Simulation summary

| Formula | Space group | System | Functional | Result |
|---|---|---|---|---|
| rock-salt titanium nitride | - | diffusion of Ti-site W via Ti vacancies | DFT (r2SCAN) | Em (3D) 4.40 eV; highest TS energy among impurity hops 4.40 eV |
| iron(III) fluoride (110) | Pm-3m, no. 221 | half a plane of FeF termination above 2 F, from the bulk band edges | r²SCAN+U | valence band maximum below the vacuum level 10.84 eV |
| hexagonal Y2O2S | P-3m1 | Zr on Y's site | r²SCAN with HSE06 band edges | E(0/+1) - E_VBM 3.50 eV; E_CBM - E(0/+1) 0.64 eV |
| MgRuO4 | P2/c | (001) surface, ending in half a plane of O over half a plane of O, O, MgRu, O, O, O and O, from the bulk band edges | hybrid DFT (HSE06) | EA 6.77 eV |
| zinc-blende gallium arsenide | - | Cu_{Ga}-Be_{Ga} complex | hybrid DFT (HSE06) | total magnetisation (charge state 0) 1 Bohr magnetons; total magnetisation (charge state -1) 2 Bohr magnetons; total magnetisation (charge state -2) 1 Bohr magnetons; total magnetisation (charge state -3) 0 Bohr magnetons |
| Mg3SeS2 | Immm | (103) surface, ending in Mg3SeS2 over Mg3SeS2 | DFT (r2SCAN) | surface energy per unit area 0.45 J m⁻² |
| Ag3Cu3P2S8 | P1, no. 1 | Cu_{i} center | hybrid DFT (HSE06) | E(-1/+1) - E_VBM 1.79 eV; E_CBM - E(-1/+1) 0.55 eV |
| HgInAsSe | R3m | As on Se's site | r²SCAN+rVV10 with HSE06 band edges | E(-1/0) - E_VBM 0.02 eV; E_CBM - E(-1/0) 0.18 eV |